DFT results

Formula & Case & Method & In-N Wiberg bond order (bond to the leaving group) & Intrinsic atomic orbital charge on the central In [e] & Intrinsic atomic orbital charge on the leaving N [e] \\
\hline
second activated complex formed as HF acts with H$_{3}$O⁺ to break the In–N bond of InF$_{2}$(H$_{2}$O)-NHIn(OH)$_{2}$(H$_{2}$O) (a cluster mimicking InN) in aqueous solution & 3 further explicit waters, etchant at 1 mol/L, its parts already together, a path on which the metal first binds the new group; at this point: In-N breaks and 2 H transfers & ωB97M-V/SMD//B3LYP-D4 & 0.10 & 1.65 & -1.01 \\